DFT results

Within DFT (PBEsol), Pt2CuZn (space group Cmmm) is found to have an E$_{form}$ of -0.36 eV per atom.
Zr2RuSi2 (space group P4/mbm) was studied in DFT-LDA (remark: doubtful: it includes the strain energy of another functional's geometry), where its E$_{form}$ equals -0.95 eV per atom.
Within DFT (PBEsol), Sr$_{6}$Cu$_{2}$AuBi$_{3}$ (space group Immm, orthorhombic) is found to have an E$_{form}$ of -0.58 eV per atom.
Ti$_{4}$NbMo$_{3}$C$_{4}$ (space group R3m, rhombohedral) was studied in BEEF-vdW, where its E$_{form}$ equals -0.43 eV per atom.
Within HSE06 hybrid DFT, PbSiO4 (space group Cmmm) (remark: doubtful: it includes the strain energy of another functional's geometry) is found to have an E$_{form}$ of -1.58 eV per atom.
SnPbZn2SeTe3 (space group Pm) was studied in BEEF-vdW, where its E$_{form}$ equals -0.39 eV per atom.
ZrCuGe$_{2}$ (space group P4/nmm, tetragonal) was studied in r2SCAN meta-GGA, where its E$_{form}$ equals -0.51 eV per atom.
SnGe7Pb4 (space group P3m1) was studied in BLYP, where its E$_{form}$ equals 0.18 eV per atom.
Within HSE06 hybrid DFT, zinc molybdate (ZnMoO$_{4}$) (space group P2$_{1}$/c, monoclinic) is found to have an E$_{form}$ of -1.85 eV per atom. In the lab, ZnMoO4 (P-1) shows a formation enthalpy of -1139.7 kJ/mol.
Within DFT (PBEsol), SrYNO (space group P4/mmm, tetragonal) is found to have an E$_{form}$ of -2.20 eV per atom.
BaHfSe3 (space group R-3c) was studied in SCAN+rVV10, where its E$_{form}$ equals -1.83 eV per atom.
TiWPtAl$_{3}$ (space group Amm2, orthorhombic) was studied in PET-MAD-S 1.6 (machine-learned potential), where its E$_{form}$ equals -0.55 eV per atom.
Within DFT (PBEsol), Au$_{5}$Pd (space group R32, rhombohedral) is found to have an E$_{form}$ of -0.04 eV per atom.
Within r2SCAN meta-GGA, WAu$_{3}$ (space group P6$_{3}$/mmc, hexagonal) is found to have an E$_{form}$ of 0.57 eV per atom.
K3InP2 (space group Ibam) was studied in optB86b-vdW (remark: doubtful: it includes the strain energy of another functional's geometry), where its E$_{form}$ equals -0.43 eV per atom.
Ba$_{2}$Bi$_{2}$O$_{2}$Te$_{3}$ (space group C2/m, monoclinic) was studied in HSE06 hybrid DFT, where its E$_{form}$ equals -1.46 eV per atom.
AgGaSSe (space group I2$_{1}$2$_{1}$2$_{1}$, orthorhombic) was studied in SevenNet-0 (machine-learned potential), where its E$_{form}$ equals -0.48 eV per atom.
Within r²SCAN+SOC, Cu$_{7}$Ga (space group Fm-3m, cubic) is found to have an E$_{form}$ of -0.05 eV per atom.
Sc2InGaN4 (space group P4mm) was studied in PET-MAD-S 1.6 (machine-learned potential), where its E$_{form}$ equals -1.10 eV per atom.
Within DFT (PBEsol), CsBC (space group P63/mmc) is found to have an E$_{form}$ of 0.71 eV per atom.
Pt$_{3}$PdSi$_{2}$ (space group Cm, monoclinic) was studied in vdW-DF3-opt2 (remark: doubtful: it includes the strain energy of another functional's geometry), where its E$_{form}$ equals -0.66 eV per atom.
GeGaAsS (space group P3m1) was studied in TM (remark: doubtful: it includes the strain energy of another functional's geometry), where its E$_{form}$ equals -0.34 eV per atom.
Within r2SCAN meta-GGA, AlB$_{3}$SbAs$_{3}$ (space group Pm, monoclinic) is found to have an E$_{form}$ of 0.01 eV per atom.
Within DFT (PBEsol), ZrVRu2 (space group Fm-3m) is found to have an E$_{form}$ of -0.32 eV per atom.
Ru$_{2}$O$_{5}$ (space group C2/m, monoclinic) was studied in DFT (PBEsol), where its E$_{form}$ equals -0.90 eV per atom.
Within PBEsol+D3(BJ)+SOC, Cs$_{2}$Li$_{4}$PSb (space group Pmm2, orthorhombic) is found to have an E$_{form}$ of -0.59 eV per atom.
NaCdP (space group P4/nmm, tetragonal) was studied in DFT (PBEsol), where its E$_{form}$ equals -0.29 eV per atom.
TaNiSi4 (space group R-3m) was studied in HSE06 hybrid DFT (remark: doubtful: it includes the strain energy of another functional's geometry), where its E$_{form}$ equals -0.21 eV per atom.
Within PET-MAD-S 1.6+D3(BJ) (machine-learned potential), FrAuS (space group Cmcm, orthorhombic) (remark: doubtful: it relaxed to a cell whose proportions differ from the given one's by over 8%) is found to have an E$_{form}$ of -0.82 eV per atom.
Within TPSS, NbVB$_{8}$ (space group C2/m, monoclinic) (remark: doubtful: it includes the strain energy of another functional's geometry) is found to have an E$_{form}$ of -0.15 eV per atom.
Within r²SCAN+D4, Rb$_{2}$InGaH$_{4}$ (space group Amm2, orthorhombic) (remark: doubtful: it includes the strain energy of another functional's geometry) is found to have an E$_{form}$ of -0.27 eV per atom.
Mg$_{4}$BiSbAs$_{2}$O$_{12}$ (space group Amm2, orthorhombic) was studied in DFT (PBEsol), where its E$_{form}$ equals -1.95 eV per atom.